First-principles data

Q: What does optB86b-vdW on r2SCAN geometries give for In on Si's site in WSi2 [I4/mmm] (remark: not checked against measurements; may not be converged with the cell's size)?
A: The dissolution energy of In with elemental bulk In and Si as reference states is 2.27 eV.

Q: What does r2SCAN+rVV10 on rescaled r2SCAN geometries give for interstitial O in NiAl [Pm-3m] (most stable site, O taken from H2O with release of H2) (remark: not checked against measurements)?
A: The energy of solution ΔE_sol (ZPE not included) is 1.86 eV and the ZPE-corrected solution energy (ZPE from r2SCAN) is 1.64 eV.

Task: estimate the PBEsol on r2SCAN geometries result for Co on Al's site in Ti2AlN [P63/mmc] (remark: not checked against measurements).
Answer: dissolution energy of Co with elemental bulk Co and Al as reference states 1.24 eV

Q: What does r2SCAN meta-GGA give for interstitially incorporated Zn in amorphous Al2SiO5 (charge state q = 0, lowest-energy site per supercell, averaged over supercells) (remark: not checked against measurements; a learned potential made the glass)?
A: The incorporation energy with respect to bulk Zn is 1.66 eV and the E_sol (ref. free Zn atom) is 0.18 eV.

Q: What does RPBE on r2SCAN geometries give for an extra Rh atom in amorphous Ti42Si8N50 (relaxed from the largest voids, mean over sites) (remark: not checked against measurements; a learned potential made the glass)?
A: The incorporation energy with respect to bulk Rh is 0.48 eV.

Q: What does r2SCAN+rVV10 on rescaled r2SCAN geometries give for interstitial Cl in CoAl [Pm-3m] (most stable site, Cl next to 4 Co and 2 Al, Cl taken from Cl2 gas) (remark: not checked against measurements; run without spin, though r2SCAN would give the crystal moments; the small cell strains the interstitial, raising its energy)?
A: The energy of solution ΔE_sol (ZPE not included) is 7.57 eV and the ZPE-corrected solution energy (ZPE from r2SCAN) is 7.63 eV.

Q: What does PBEsol on rescaled r2SCAN geometries give for a S interstitial defect (S_i) in cubic Ir [Fm-3m] (most favorable site, S 6-fold coordinated to Ir, μ_S referenced to H2S consumed and H2 formed) (remark: not checked against measurements; the small cell strains the interstitial, raising its energy)?
A: The energy of solution ΔE_sol (ZPE not included) is 5.18 eV and the ZPE-corrected solution energy (ZPE from r2SCAN) is 5.14 eV.

Task: estimate the RPBE on rescaled r2SCAN geometries result for an O interstitial defect (O_i) in tetragonal CuAl2 [I4/mcm] (most favorable site, O 4-fold coordinated to Al, μ_O referenced to H2O consumed and H2 formed) (remark: not checked against measurements).
Answer: energy of solution ΔE_sol (ZPE not included) -0.90 eV and ZPE-corrected solution energy (ZPE from r2SCAN) -1.11 eV